DFT results

Within rev-vdW-DF2, the surface reaction CHCCCHCHC_ads → CCHCHC_ads + CHC_ads over Rh(211) (remark: not checked against measurements) is found to have a surface reaction energy ΔE, each adsorbate in its own cell of -0.69 eV.

the reaction CH2C(O)CHC(C)O* → CH2C(CH)O* + CCO* on Ru(0001) was studied in r2SCAN+rVV10//rev-vdW-DF2 (remark: the same calculation in rev-vdW-DF2 missed its lab check), where its intrinsic activation energy of the surface step, from the adsorbed reactant equals 1.06 eV.

Within r2SCAN + Boltzmann transport with a constant relaxation time, beta-lithium aluminide (Fd-3m, No. 227) (r2SCAN structure) (remark: this method missed its lab check on Hall coefficients for a constant mean free path; the mean Hall coefficient's sign depends on the scattering that is assumed) is found to have an ordinary R_H (295 K, B → 0) of 34.9 ×10⁻¹⁰ m³/C.

Within LAK + defect scattering theory, Zn on Cu's site in CuAl2 (I4/mcm) (remark: not checked against measurements) is found to have a direction-averaged residual resistivity per atomic percent in the dilute limit of 0.348 μΩ cm per at.%.

Sc in place of Al paired with Sc in place of Al at the 180° domain wall on (21-30) in wurtzite AlN (an IDB* with a kink every 2½ cells, whose step moves those kinks, charge 0, defect at (0.333, 0.667, 0) and (-0.667, -0.333, 0) of the non-polar parent's cell, one defect per 123 Å² of wall) was studied in r2SCAN on r2SCAN+rVV10 geometries (remark: not checked against measurements), where its defect-to-DW binding energy (positive means attraction) equals 0.048 eV and its energy difference between the two domains (absolute value) equals 0.000 eV.

An erbium substitutional on boron in h-boron nitride (#194) (at chemical potentials of 0 eV (Er) and 0 eV (B) with respect to the elemental reference phases) was studied in r2SCAN+rVV10 with HSE06 band edges (remark: not converged with the cell's size; the guest's 4f shell is frozen; not checked against measurements), where its ΔE_f(q = 0) with the Fermi energy at the VBM equals 3.26 eV, its ΔE_f(q = -1) with the Fermi energy at the VBM equals 8.35 eV, its ΔE_f(q = -2) with the Fermi energy at the VBM equals 14.32 eV and its midgap formation energy equals 3.26 eV.

gaseous Zr(NHtBu)4 was studied in PBE0-D3(BJ), where its permanent electric dipole moment equals 0.01 D, its HOMO level equals -6.03 eV, its computed ε_LUMO − ε_HOMO equals 5.66 eV, its ZPE correction to the electronic energy equals 1441.3 kJ/mol, its S°_298 equals 780 J/(mol K) and its harmonic wavenumber of the strongest infrared band equals 1250 cm-1.

The etch step (*Ge)2(*GeH)SiF + HF(g) + H2O(g) → (*Ge)2SiF2 + *GeH2 + H2O(g) (HF breaking the Si-Ge dimer bond, with H2O as the proton's relay; Ge in place of three of the site's Si neighbours) on Si(100)-(2×1):H with one H on each dimer atom (1.18 nm² cell) was studied in RPBE//r2SCAN+rVV10 (remark: r2SCAN+rVV10 missed its lab check on barriers; a higher saddle may lie on the way; a lower path may exist; the saddle covers only a later part of the step), where its activation energy from the adsorbed state equals 1.26 eV and its E_TS relative to the separated reactants equals 0.98 eV.

Within RPBE on r2SCAN+rVV10 geometries, one copper atom on an unsupported 1H-phase MoSe₂ monolayer with one selenium vacancy on the upper side (remark: not checked against measurements) is found to have an activation energy for passing through the sheet from above, starting from the landing site of 3.67 eV and an energy barrier for penetration through the sheet from below, measured from the landing site of 2.25 eV.

The reaction CH3* + H* → CH2* + H2(g) (elimination from an adsorbed fragment; the group's H leaves with the other site's H, and its C atom bonds to that site) at two neighbouring top atoms (Si-CH3 and Si-H) on otherwise H-terminated 4H-SiC(0001) (0.98 nm² cell) was studied in HSE06-D3(BJ)//r2SCAN+rVV10 with a ωB97M-V cluster correction (remark: not checked against measurements), where its barrier height ΔE‡ equals 4.03 eV and its activation barrier for the reverse reaction, starting from the adsorbed products equals 1.32 eV.

Within RPBE, B sitting interstitially at the (211) twin boundary in WSi₂ (C11b structure) (one solute atom per 0.85 nm²) (remark: not checked against measurements) is found to have a Rice-Wang ΔW_sep per solute, most favorable free-surface site on either side of the fracture (< 0 embrittling) of -0.96 eV.

a lone V atom on free-standing graphene with a 4-vacancy cluster comprising one C site and its three adjacent sites was studied in r2SCAN+rVV10 (remark: not checked against measurements; the atom falls into the opening, which then holds it; leaving the opening costs more), where its activation energy for penetration of the sheet from the site where it lands equals 0.00 eV.

Within LAK on r2SCAN geometries, an O atom (bonded to 4 Zn; 3.45 Å from the defect) at interstitial H (charge -1; as H on metal; nearest metals Zn at 1.7 Å, Zn at 1.8 Å, In at 2.1 Å, Zn at 3.1 Å and Zn at 3.7 Å) in amorphous In-Zn-O with In:Zn = 1:2 (remark: such values missed their lab check; a learned potential made the glass; usually not the lowest form at this charge) is found to have a C_Q(¹⁷O) of 2.62 MHz.

the reaction Mo(N(CH3)2)3N* → Mo(N(CH3)2)3* + N* on Mo/N-terminated β-Mo2N(001) was studied in harmonic transition-state theory on rev-vdW-DF2 (remark: this method missed its lab check on barriers; no saddle, as the path falls straight to the products), where its log10 k_f(200 °C) in s⁻¹ equals 3.8, its log10 k_f(300 °C) in s⁻¹ equals 5.3, its log10 k_f(400 °C) in s⁻¹ equals 6.4 and its common logarithm of the rate constant of the back reaction in s⁻¹ per site, at 300 °C and unit coverages equals 4.4.

polar orthorhombic (Pca21) Hf₀.₅Zr₀.₅O₂ with Ce on 6.25% of the cation sites ((001) film at -3% biaxial strain, one quasi-random Hf15Zr15Ce2O64 cell, single domain, axis 1 the long one and 3 along the polarization as counted from fluorite) was studied in r2SCAN+rVV10, where its elastic stiffness coefficient C33, clamped-ion contribution equals 456 GPa.

Within optB88-vdW//PBE0-D3(BJ), the gas-phase reaction Cl2 → 2 Cl (remark: not checked against measurements) is found to have a Δ_rH(298 K) of 254.9 kJ/mol.

the gas-phase reaction SiH3(OiPr) → SiH2 + iPrOH was studied in CCSD(T)//PBE0-D3(BJ) (remark: not checked against measurements), where its ΔH‡ (298 K), one step equals 317.1 kJ/mol.

An O atom (neighbours In at 2.04 Å (which has 5 O), In at 2.24 Å (5 O), In at 2.26 Å (6 O), In at 2.29 Å (7 O); 2.7 Å from the defect) at an O vacancy (charge 0; the missing O was bonded to 4 In; nearest metals In at 1.6 Å, In at 1.8 Å, In at 2.4 Å, In at 2.5 Å and In at 3.7 Å) in amorphous In2O3 (1 eV broadening, energy scale calibrated to ZnO's measured peak) was studied in LAK with a full core hole on r2SCAN geometries (remark: such values missed their lab check; a learned potential made the glass), where its E_onset (O K-edge, σ = 0.25 Mb) equals 531.01 eV, its spectral centroid E_c of the oxygen K-edge absorption in the range 528 to 548 eV equals 538.40 eV, its energy position of peak 1 of 4 in the O K-edge X-ray absorption near-edge structure equals 533.4 eV, its absorption peak position E_peak at the O K edge (peak 2 of 4) equals 538.0 eV, its O K-edge absorption peak energy (3rd of 4 peaks) equals 540.1 eV and its O K-edge XAS peak position (4th of 4 peaks) equals 545.4 eV.

Within r2SCAN with HSE06 band edges + a hydrogenic model with r2SCAN's band mass, interstitial Zn in WO3 (P21/c) (in the growth that favours it most, with chemical potentials relative to the elements of -1.3 eV for Zn) (remark: a lower state may be missing; not checked against measurements) is found to have a ΔE_f(q = +1) with the Fermi energy at the VBM of -1.71 eV and a ΔE_f(q = 0) with the Fermi energy at the VBM of 1.38 eV.

NH₃ adsorbate on a fluorinated anatase TiO₂(101) slab with 5.2 nm⁻² terminal F and 5.2 nm⁻² bridging F (coverage 0.86 per nm², intact) was studied in RPA+rSE@PBEsol//r2SCAN+rVV10 (remark: not checked against measurements), where its adsorption energy (negative if bound) equals -0.77 eV.

a Si dangling bond (backed by two O and one Si) with Sb in place of the Si near the interface of SiO2 on Si(110) (1.4 Å into the amorphous SiO2 from interface 1) was studied in HSE (remark: one site in one model), where its M_tot (spin) for charge state 0 equals 0.00 μ_B, its length of the shortest bond formed by the Sb atom, with O, charge state 0 equals 1.935 angstrom and its IAO charge of the Sb atom, charge state 0 equals 1.18 e.

Within r2SCAN+rVV10, polar orthorhombic (Pca21) Hf0.5Zr0.5O2 with Be on 3.12% of the cation sites and compensating vacancies on 1.56% of the O sites ((111) film at -2% biaxial strain, one quasi-random Zr16Hf15BeO63 cell, single domain, axis 1 the long one and 3 along the polarization as counted from fluorite) (remark: not checked against measurements) is found to have an elastic constant C44 of 91 GPa, an elastic constant C55 of 92 GPa and an elastic constant C66 of 126 GPa.

Within r²SCAN, an O atom (bonded to 2 In and 1 Ga; 3.05 Å from the defect) at interstitial H (charge -1; as H on metal; nearest metals In at 1.8 Å, In at 2.0 Å, In at 3.3 Å, Zn at 3.4 Å and Ga at 3.4 Å) in amorphous InGaZnO4 of low density (5.53 g/cm³) (remark: such values missed their lab check; a learned potential made the glass; usually not the lowest form at this charge) is found to have a C_Q(¹⁷O) of 2.61 MHz and an asymmetry parameter η of the electric field gradient tensor of 0.76.

Within PBE0-D3(BJ)//ωB97X-D3(BJ), gaseous Co(allyl) (name: (allyl)cobalt) (remark: not checked against measurements; a ground state's spin is unsure) is found to have an electron affinity (adiabatic) of 0.78 eV and an E(neutral) − E(anion) at the anion's equilibrium geometry of 0.89 eV.

Within r²SCAN, fcc iridium (100) surface with 7.6 carbon atoms per square nanometer, deposited at random sites and annealed (mean of 2 samples, 118 Å² surface cell) (remark: not checked against measurements) is found to have a k∥-conserving fraction of electron reflection of 0.44 and a R_inter (fraction of electrons reflected into another band) of 0.34.

interstitial oxygen near the interface of SiO₂ on Si₃N₄ (1.9 Å into the amorphous SiO2 from interface 1, bonded to 2 Si at charge +2, bonded to 2 Si at charge -2, Fermi level at the VBM of amorphous Si3N4, against O2 molecules) was studied in HSE (remark: one site in one model; not checked against measurements), where its E_f (q = -1) equals 2.61 eV.

the product complex of the gas-phase silylation Ru(acac)2(CO)2 + SiH4 → Ru(SiH3)(acac)(CO)2 + Hacac (singlet; Hacac: acetylacetone (enol), acac: acetylacetonate) was studied in r2SCAN-D4//ωB97X-D3(BJ) (remark: not checked against measurements), where its enthalpy relative to the separated reactants at 298 K equals -30.2 kJ/mol.

Within scalar-relativistic LDA, a neutral I atom interacting with a neutral Ba atom in vacuum (lowest electronic state found, classical scattering by the repulsive part of the potential, by centre-of-mass energy) (remark: not checked against measurements) is found to have a cross section for momentum transfer at an energy of 100 eV of 6.68 Å², a cross section for momentum transfer at an energy of 300 eV of 4.05 Å², a cross section for momentum transfer at an energy of 1000 eV of 2.18 Å² and a cross section for momentum transfer at an energy of 3000 eV of 1.15 Å².

Within GGA-PBEsol, Sn migration by the vacancy mechanism in hcp Co (P63/mmc) (path: the lowest for long-range travel, on Co's site, paired with a vacancy of Co) (remark: a rival form or path lies close; the same calculation in RPBE missed its lab check) is found to have a volume of migration, defined as +∂E_m/∂p of 1.8 Å^3, a rate of change of the diffusion barrier with equibiaxial tensile strain in the (001) plane of -67 meV/%, a min. dE_m/dε over orientations (uniaxial stress ∥ [100], tensile ε > 0) of -57 meV/% and a largest (most positive) strain coefficient of the migration energy among orientations, under uniaxial tension along [100] of 44 meV/%.

Within HSE06-D3(BJ)//r2SCAN+rVV10, the etch step (*O)3Si(OH) + HF(g) → (*O)2SiF(OH) + *OH (HF breaking the Si-O back bond) on amorphous SiO2 with 2.1 OSiMe3 and 2.1 OH per nm² (at the Si that starts bonded to O at 1.60, O at 1.61, O at 1.62 and O at 1.65 Å, whose 1.60 Å bond breaks, 1.45 nm² cell) (remark: one patch of a glass that a learned potential made; one site of one small amorphous model) is found to have a computed thin-slab energy gap before the reaction step, taking surface states into account of 6.50 eV, an E_HOMO (slab, before reaction, vs. vacuum) of -7.68 eV, a pre-reaction lowest unoccupied energy level of the slab with respect to vacuum of -1.18 eV, a computed electronic gap of the thin slab model at the TS geometry, counting surface states of 6.50 eV and a computed electronic gap of the thin slab model with surface-bound products, counting surface states of 6.50 eV.

W substituting for Hf (W_Hf) in monoclinic hafnium oxide (P2₁/c, No. 14) (charge +1, spin 1/2, about C1 symmetry, nucleus: O with 1 W at 1.91 Å and 2 Hf at 2.15 to 2.19 Å, 1.91 Å from the atom with the most spin) was studied in r2SCAN on HSE06 geometries, where its nuclear quadrupole coupling constant of ¹⁷O equals 2.65 MHz and its net spin within the atom's Voronoi cell equals 0.031 electrons.

Within r2SCAN-D4//ωB97X-D3(BJ), the gas-phase ion-pair formation e⁻ + Ge(NMe2) → Ge⁺ + NMe2⁻ + e⁻ (remark: not checked against measurements) is found to have a thermochemical threshold at 0 K of 10.68 eV.